Calculated properties

DFT (r2SCAN) run on orthorhombic Ni3Ta(100) surface, 4.3 Å slab finished: work function = 4.94 eV
DFT (PBE) run on CoPtSi2 (space group P21), (001) surface, 4.7 Å film (remark: doubtful) finished: density of electronic states g(E) within roughly 0.2 eV on either side of the Fermi level = 0.555 states/eV per atom
SevenNet-0+D3(BJ) (machine-learned potential) run on CaHfO6PbTi (space group Pm) finished: average volume per atom = 13.2 Å^3/atom
DFT (PBEsol) run on ReFe3 (space group P63/mmc), (10-11) surface, 8.8 Å film (remark: doubtful) finished: work function = 4.66 eV
PET-MAD-S 1.6+D3(BJ) (machine-learned potential) run on chlorargyrite (silver monochloride), (001)-oriented surface, 8.4 Å slab finished: surface energy = 0.37 J/m^2
DFT (PBEsol) run on nickel monoarsenide (NiAs), (11-20) slab, roughly 7 Å in thickness, outermost Ni sites occupied by Fe finished: mean nearest-neighbour (NN) spacing = 2.340 Å, thickness between the outermost atoms = 5.615 Å, distance from a substituent to the closest unsubstituted atom of the slab = 2.304 Å
DFT (PBE) run on PdPtGe2 (space group Pmn21), (100) surface, 7.3 Å film (remark: doubtful: it includes the strain energy of another functional's geometry) finished: surface energy = 1.12 J/m^2
DFT (r2SCAN) run on NiAs-type IrSn(10-10) surface (space group P63/mmc), 13.8 Å slab (remark: doubtful: it includes the strain energy of another functional's geometry) finished: surface energy = 1.33 J/m^2
PBE+D3(BJ) run on MoSSe (space group Cm) finished: cell length a = 12.51 Å, cell parameter along the b axis = 3.216 Å, c lattice constant = 9.618 Å, mass per unit volume = 6.217 g/cm3, mean nearest-neighbour (NN) spacing = 2.438 Å, conventional unit-cell parameter β = 121.0 °
DFT (PBEsol) run on γ-copper monobromide(110) surface, 11.8 Å slab (remark: doubtful: the cells may differ in a second way, such as a distortion that only some of them made, so their differences needn't come from the stated change) finished: mean nearest-neighbour (NN) spacing = 2.380 Å, vertical distance between the film's topmost and bottommost nuclei = 10.31 Å, shortest interatomic contact = 2.355 Å
r2SCAN+D3(BJ) run on SSb6Se4Te4 (space group Cm), neutral v_Sb (site 1 of 4), 30 atoms/cell finished: average outward relaxation of the first-neighbor shell around the defect = 0.154 Å, largest displacement of a host atom = 0.576 Å
DFT (r2SCAN) run on NaAlSi (space group P4/nmm), Ge substituting for Si, 1 in 8 finished: cell length a = 4.111 Å, c lattice constant = 7.310 Å, avg. dopant–NN distance (4 neighbors) = 2.598 Å, per-atom volume change ΔV/V_0 = 0.280 %